First-principles data

With MACE-MPA-0 (machine-learned potential), we obtain for CoNi6Cu (P4/mmm) (-0.8% uniaxial strain along [001]) an average volume per atom of 11.0 A^3/atom.
With SevenNet-0 (machine-learned potential), we obtain for In3PAsSb (Cm) (+1.5% uniaxial strain along [100]) an E_strain of 0.982 meV/atom and a σ (uniaxial, tension positive) of 0.688 GPa.
With PBE, we obtain for Na3OCl (Pm-3m) (+1% biaxial strain in the (001) plane) a calculated lowest direct bandgap of 2.277 eV.
Calculations on trigonal ordered In0.25Ga0.75Se0.625S0.375 (P3m1, no. 156) (uniaxial strain ε = +1.6% along [11-20]) with SevenNet-0+D3(BJ) (machine-learned potential) yield an average volume per atom of 25.0 A^3/atom.
With WC+SOC, we obtain for orthorhombic Al6MoNb (Cmmm, no. 65) a mean density of states in a window of roughly ±0.2 eV centred on E_F of 0.404 states/eV per atom.
With PBE, we obtain for monoclinic GeN4Si2 (Pm, no. 6) a minimum first-shell coordination distance d_min of Si of 1.728 angstrom and a maximum distance from Si to its first-shell neighbors of 1.773 angstrom.
Calculations on hexagonal Fe3Sn2V3 (P-6m2, no. 187) with optB88-vdW yield a magnetic moment per atom of 0.65 μB per atom.
Calculations on tetragonal Br6K2Te with PBE yield an electron effective mass of 0.70 m₀.
With optB86b-vdW, we obtain for monoclinic ordered Hf0.75Zr0.25S1.5Se0.5 (Pm, no. 6) an electron effective mass of 0.47 m₀.
With PET-OMat-S (machine-learned potential), we obtain for hexagonal Ga3Hf3In2 (P-6m2, no. 187) an E_f of -0.19 eV/atom.
With r2SCAN, we obtain for cubic CGeNi (F-43m, no. 216) an average volume per atom of 11.7 A^3/atom.
With LDA, we obtain for monoclinic GaN4Sc2Y (C2/m, no. 12) a hole effective mass m_h* harmonically averaged over directions of 0.431 m₀.